Simulation summary

LDA run on Ge2SiC (P-4m2), P substituting for Ge, 1 in 16 finished: density of states within about 0.4 eV of the Fermi level = 0.129 states/eV per atom
optB88-vdW run on ordered Ta0.5Nb0.5Se0.5S0.5Te (P3m1, #156) finished: density of states within about 0.4 eV of the Fermi level = 0.748 states/eV per atom
r2SCAN+rVV10 run on PtSSe (P3m1), N substituting for S (site 4 of 4), 25% N finished: density of states within about 0.4 eV of the Fermi level = 0.230 states/eV per atom
r2SCAN+D3(BJ) run on MoNbS4 (Cm, #8) finished: density of states within about 0.4 eV of the Fermi level = 0.477 states/eV per atom